| Compound | Space group | Theory | Result |
|---|---|---|---|
| HgZn2CoMg2 | No. 12 | PET-OMat-S (machine-learned potential) | formation energy -0.1 eV/atom |
| KIBr2 | P63/mmc | PBEsol | m_h* (harmonic average over directions) 1.889 m_0; C11 9.08 GPa; C12 5.74 GPa; C13 8.48 GPa; C33 20.77 GPa |
| Sc3In3AlGaN8 | P2/m | r²SCAN | volumetric mass density 6.346 g/cm3; mean nearest-neighbour (NN) spacing 2.193 Å; cell parameter a 5.461 Å; b 6.347 Å; unit-cell edge length c 5.519 Å; conventional unit-cell parameter β 109.8 deg |
| FrRbAg2Te2 | P-3m1 | HISS | conduction-band effective mass 0.14 m_0 |